Calculated properties

[SOGGA] YCoAl2 (No. 63), (001) slab, t_film = 14.0 Å (remark: doubtful: it includes the strain energy of another functional's geometry): surface formation energy = 1.9 J m-2
[DFT (r2SCAN)] Ba5Ag (P4/mmm), (110) surface, 5.9 Å film: surface formation energy = 0.3 J m-2
[PET-OMAD-S (machine-learned potential)] NaAlI4 (No. 82), (100) slab, t_film = 7.1 Å: surface formation energy = 0.0 J m-2
[hybrid DFT (HSE06)] Ta3WMo2 (P4/mmm), (110) surface, 9.0 Å film (remark: doubtful: it includes the strain energy of another functional's geometry): surface formation energy = 3.0 J m-2
[PET-OMat-S (machine-learned potential)] CrGeO4 (I41md), (110) surface, 8.8 Å film: surface formation energy = 1.0 J m-2
[TM] Ir2Si (No. 62), (010) slab, t_film = 4.0 Å (remark: doubtful: it includes the strain energy of another functional's geometry): surface formation energy = 2.8 J m-2
[PET-OMat-S (machine-learned potential)] YCuP (No. 187), (11-20) slab, t_film = 11.7 Å: surface formation energy = 1.4 J m-2
[MS0] Nb3Se4 (P63/m), (0001) surface, 8.6 Å film (remark: doubtful: it includes the strain energy of another functional's geometry): surface formation energy = 1.0 J m-2
[DFT (r2SCAN)] CaAgF3 (R3c), (11-20) surface, 8.9 Å film: surface formation energy = 0.5 J m-2
[HISS] AgCu2Al2 (No. 127), (100) slab, t_film = 10.7 Å (remark: doubtful: it includes the strain energy of another functional's geometry): surface formation energy = 1.1 J m-2
[DFT-PBEsol] Rh4CoAl5 (No. 123), (101) slab, t_film = 11.6 Å: surface formation energy = 2.9 J m-2
[hybrid DFT (HSE06)] Cr3Si4 (No. 139), (110) slab, t_film = 6.4 Å (remark: doubtful: it includes the strain energy of another functional's geometry): surface formation energy = 2.1 J m-2
[DFT (r2SCAN)] HfGeN2O (No. 9), (010) slab, t_film = 12.3 Å: surface formation energy = 1.5 J m-2
[hybrid DFT (HSE06)] Cu11Al (P-62m), (10-10) surface, 3.8 Å film (remark: doubtful: it includes the strain energy of another functional's geometry): surface formation energy = 1.5 J m-2
[DFT-PBEsol] Rb2K2BeAs2 (No. 166), (11-20) slab, t_film = 5.7 Å: surface formation energy = 0.2 J m-2
[DFT (r2SCAN)] LaZrCu (No. 63), (001) slab, t_film = 9.9 Å: surface formation energy = 1.2 J m-2